Formula; Symmetry; Case; Theory; Median mean free path Λ of thermal energy carriers [nm]; Median velocity of the phonons responsible for heat conduction [km s⁻¹]; Median phonon lifetime (heat-carrying modes) [ps]
orthorhombic NbCa2N3; Cmc21; for T = 300 K; r²SCAN; 68; 3.9; 15
AlVW2O8; P2/c; at 300 K; r²SCAN+U; 77; 3.3; 19
monoclinic CrNdOS2; C2/m; for T = 300 K; r²SCAN; 47; 2.8; 16
In2AlN3; Cmc21; at 600 K; r²SCAN; 160; 3.3; 45
Hf7TiO16; P1; at 600 K; r²SCAN; 14; 2.9; 4.1
tetragonal cadmium diarsenide; I4122; for T = 300 K; r²SCAN+rVV10; 65; 1.9; 29
tetragonal Sn2Ba3; P43212; for T = 600 K; r²SCAN; 9.6; 1.6; 5.1
monoclinic TiBa2OF6; Cc; for T = 300 K; r²SCAN; 11; 2.4; 4.3